Simulation summary

Formula	Symmetry	System	lab value	Theory	Calculated Eg [eV]
CO2 (carbon dioxide)	P42/mnm, No. 136	external pressure of 8 GPa	-	DSH	11.27
cadmium zinc tin oxide CdZnSnO4	P2/m, No. 10	-	-	HSEsol	2.27
beryllium mercury sulfide BeHg3S4	R3m, No. 160	-	-	evGW0@r2SCAN	0.88
CH7P7O4	Pc	+2% biaxial strain in the (100) plane	-	HISS	2.11
cadmium gold fluoride CdAuF5	P-1, No. 2	ε_biax = -2.25% in the (001) plane, all other strains zero	-	HSE06 hybrid DFT	4.23
Hf3SSeTe4	P3m1, No. 156	external pressure of 4 GPa	-	HSE06+D3(BJ)	0.00
TaTiCo3Cu	R3m	+0.8% uniaxial strain along [0001]	-	HSE06 hybrid DFT	0.00
Sr4CaZn	P4/mmm	-3.6% biaxial strain in the (001) plane, other dimensions held	-	DFT (PBEsol)	0.00
K3BiAs6Se12	P-3	-	-	HSE06 hybrid DFT	2.22
CsCl-type strontia	-	-	SrO (rock-salt, Fm-3m): band gap = 5.9 eV	SCAN	3.34
NiSi	Pmmn	+5.4% shear strain between [010] and [100]	unstrained NiSi (Pnma): band gap = 0 eV (metallic, no gap)	HSE06 hybrid DFT	0.00
manganese gallium germanide Mn6GaGe	P4/mmm, No. 123	+1% (100) biaxial strain	-	HSEsol	0.00
Ti-In compound Ti5In	Cmmm, No. 65	-	-	mBEEF	0.00
HfPt2Se5Te	P3m1	-1.5% biaxial strain in the (0001) plane	-	rVV10	0.00
Sr2GaSiP	P21/m, No. 11	-	-	HSE06 hybrid DFT	0.48
C2H4N2Te2	P21/c, No. 14	-	-	DD-RSH-CAM+SOC	2.29